{"formula": "MgNi₂P", "sg": "No. 62", "xc": "r2SCAN", "DOS within ~0.4 eV of EF [states/eV per atom]": 0.366}
{"formula": "Co₃Pd", "sg": "No. 164", "case": "uniaxially strained by -1.5% along [0001]", "xc": "PBEsol", "remark": "doubtful", "DOS within ~0.4 eV of EF [states/eV per atom]": 1.057, "degree of spin polarisation around EF [%]": -57.32}